Computed values

We ran rVV10 on a (001)-oriented surface of CrAl12 (space group Im-3) (11.2 Å slab) and found that its D(E) averaged from about 0.2 eV below to about 0.2 eV above EF is 0.479 states/eV per atom.
We ran optPBE-vdW on a (11-20) film of La2Rh (ca. 8 Å thick) and found that its D(E) averaged from about 0.2 eV below to about 0.2 eV above EF is 1.214 states/eV per atom.
We ran r²SCAN on Hf5TiRh4 (space group P4/mmm) and found that its D(E) averaged from about 0.2 eV below to about 0.2 eV above EF is 0.771 states/eV per atom.
We ran vdW-DF2 on a (110) film of MnRhTe (~11 Å thick, indexed on the ordered crystal's axes) and found that its D(E) averaged from about 0.2 eV below to about 0.2 eV above EF is 0.450 states/eV per atom, its spin polarization near the Fermi level is 88.63 % and its largest atomic spin magnetic moment is 3.750 Bohr magnetons.
When a (10-10)-oriented surface of Rh2In2Sn (space group P-3m1) (3.8 Å slab) is calculated with HSE (remark: doubtful), the D(E) averaged from about 0.2 eV below to about 0.2 eV above EF is 0.553 states/eV per atom.
When the (010) surface of PdAuBi4 (space group P21/c) (13.6 Å film) is calculated with HSE, the D(E) averaged from about 0.2 eV below to about 0.2 eV above EF is 0.355 states/eV per atom.
When a (100) film of Pt4In (≈9-Å-thick layer, film plane {310} in the underlying cubic frame) is calculated with PBEsol+SOC, the D(E) averaged from about 0.2 eV below to about 0.2 eV above EF is 0.910 states/eV per atom.
When a (010)-oriented surface of Sc5Se4S (space group Immm) (10.7 Å slab) is calculated with r²SCAN, the D(E) averaged from about 0.2 eV below to about 0.2 eV above EF is 0.656 states/eV per atom.
We ran rev-vdW-DF2 on the (100) surface of Cs2TcBr4I2 (space group I4/mmm) (11.7 Å film) and found that its D(E) averaged from about 0.2 eV below to about 0.2 eV above EF is 1.542 states/eV per atom.
When a (001)-oriented surface of Ti2Ga (space group Cmcm) (4.5 Å slab) is calculated with HSE, the D(E) averaged from about 0.2 eV below to about 0.2 eV above EF is 1.115 states/eV per atom.
When the (111) surface of RhSn2 (space group Fm-3m) (10.9 Å film) is calculated with r²SCAN, the D(E) averaged from about 0.2 eV below to about 0.2 eV above EF is 0.566 states/eV per atom.
We ran GGA-PBEsol on a (100) film of LaIrGeN (around 10 Å in thickness, indices relative to the ordered structure's axes, outermost Ir exchanged for Co) and found that its D(E) averaged from about 0.2 eV below to about 0.2 eV above EF is 0.503 states/eV per atom, its spin polarization near the Fermi level is -19.01 % and its largest atomic spin magnetic moment is 0.688 Bohr magnetons.
We ran GGA-PBEsol on a (001)-oriented surface of CoNi (space group C2/m) (15.1 Å slab) and found that its D(E) averaged from about 0.2 eV below to about 0.2 eV above EF is 1.142 states/eV per atom, its spin polarization near the Fermi level is -73.44 % and its largest atomic spin magnetic moment is 1.741 Bohr magnetons.
We ran TM on a (11-20)-oriented surface of HfZr2NbN4 (space group R-3m) (6.4 Å slab) and found that its D(E) averaged from about 0.2 eV below to about 0.2 eV above EF is 0.533 states/eV per atom.
When a (10-11)-oriented surface of Ni3Sn2 (space group R-3m) (17.6 Å slab) is calculated with GGA-PBEsol, the D(E) averaged from about 0.2 eV below to about 0.2 eV above EF is 0.674 states/eV per atom.
When the (010) surface of Au8Ag3Al2 (space group Cmmm) (22.4 Å film) is calculated with LDA, the D(E) averaged from about 0.2 eV below to about 0.2 eV above EF is 0.310 states/eV per atom.
When a (010) film of TiRh2 (roughly 12 Å in thickness, outermost Ti sites occupied by Ta) is calculated with HSE03, the D(E) averaged from about 0.2 eV below to about 0.2 eV above EF is 0.379 states/eV per atom.
We ran GGA-PBEsol on the (100) surface of YHfNi (space group P4/nmm) (13.3 Å film) and found that its D(E) averaged from about 0.2 eV below to about 0.2 eV above EF is 1.074 states/eV per atom.
When Ir2Rh3 (space group P21/m) is calculated with HSE, the D(E) averaged from about 0.2 eV below to about 0.2 eV above EF is 0.868 states/eV per atom.
We ran r²SCAN on a (10-10)-oriented surface of Mg3Ir2RhIn3 (space group P-62m) (19.9 Å slab) and found that its D(E) averaged from about 0.2 eV below to about 0.2 eV above EF is 0.393 states/eV per atom.
When a (001)-oriented surface of TiIrZn2 (space group P21/m) (10.0 Å slab) is calculated with GGA-PBEsol, the D(E) averaged from about 0.2 eV below to about 0.2 eV above EF is 0.476 states/eV per atom.
When a (11-20)-oriented surface of AgCuAl4 (space group P3m1) (8.5 Å slab) is calculated with r2SCAN+rVV10 (remark: doubtful), the D(E) averaged from about 0.2 eV below to about 0.2 eV above EF is 0.306 states/eV per atom.
When a (11-20)-oriented surface of CrZrCN (space group R3m) (7.9 Å slab) is calculated with HSE (remark: not the ground state), the D(E) averaged from about 0.2 eV below to about 0.2 eV above EF is 0.164 states/eV per atom, the spin polarization near the Fermi level is -26.93 % and the largest atomic spin magnetic moment is 2.350 Bohr magnetons.
We ran r²SCAN on a (100)-oriented surface of Mo4Cr3 (space group I4/mmm) (6.0 Å slab) and found that its D(E) averaged from about 0.2 eV below to about 0.2 eV above EF is 1.167 states/eV per atom.
We ran MS1 on a sheet of UNI (space group P4/nmm) (2 layers) (remark: doubtful) and found that its D(E) averaged from about 0.2 eV below to about 0.2 eV above EF is 0.964 states/eV per atom and its spin polarization near the Fermi level is 100 %.
When a (10-10)-oriented surface of Zr2VCo3 (space group P63/mmc) (8.7 Å slab) is calculated with HSE, the D(E) averaged from about 0.2 eV below to about 0.2 eV above EF is 0.646 states/eV per atom.
When a (11-20)-oriented surface of In2CoNiSb2 (space group R3m) (4.3 Å slab) is calculated with vdW-DF-C09, the D(E) averaged from about 0.2 eV below to about 0.2 eV above EF is 0.769 states/eV per atom.
When a (110)-oriented surface of IrRh4Al5 (space group P4/mmm) (8.4 Å slab) is calculated with GGA-PBEsol, the D(E) averaged from about 0.2 eV below to about 0.2 eV above EF is 0.408 states/eV per atom.
We ran HSE on the (010) surface of ScZnSn (space group Pnma) (6.4 Å film) and found that its D(E) averaged from about 0.2 eV below to about 0.2 eV above EF is 0.508 states/eV per atom.
We ran GGA-PBEsol on a (100)-oriented surface of UPTe (space group I4/mmm) (4.0 Å slab) and found that its D(E) averaged from about 0.2 eV below to about 0.2 eV above EF is 2.366 states/eV per atom, its spin polarization near the Fermi level is 94.50 % and its largest atomic spin magnetic moment is 1.987 Bohr magnetons.
When a (11-20)-oriented surface of TiWP2 (space group P-3m1) (11.2 Å slab) is calculated with HSEsol, the D(E) averaged from about 0.2 eV below to about 0.2 eV above EF is 0.440 states/eV per atom.
We ran LDA+SOC on a (11-20)-oriented surface of Cr2SbTe6 (space group P-31m) (3.5 Å slab) (remark: not the ground state) and found that its D(E) averaged from about 0.2 eV below to about 0.2 eV above EF is 0.448 states/eV per atom, its largest atomic spin magnetic moment is 3.402 Bohr magnetons and its largest single-atom μ_orb (magnitude) is 0.027 Bohr magnetons.